Computed values

DFT (r2SCAN) run on amorphous InGaZnO4, O atom (bonded to 1 Ga and 2 Zn; 2.69 Å from the defect) at an O vacancy holding one H (charge +1; as H on metal; the missing O was bonded to 1 In, 1 Ga and 1 Zn; nearest metals Ga at 1.7 Å, Zn at 2.1 Å, In at 2.3 Å, Zn at 2.8 Å and Zn at 3.0 Å) (remark: not checked against measurements; a learned potential made the glass; without the cell's charged background, about 0.2 eV higher per unit of positive charge; with the core hole its sign may differ) finished: initial-state O 1s core-level shift (CLS) from the mean O binding energy in the defect-free film = 0.11 eV, O 1s binding energy shift in the initial-state approximation, relative to the same atom without the defect = 0.10 eV